Computed values

## h-boron nitride, carbon-carbon pair (C_{B}–C_{N}), at the experimental lattice constants, -1 charge state, C_2v symmetry
r2SCAN results
bond length r(C–C) in the defect center: 1.404 Å
net μ_spin: 1 Bohr magnetons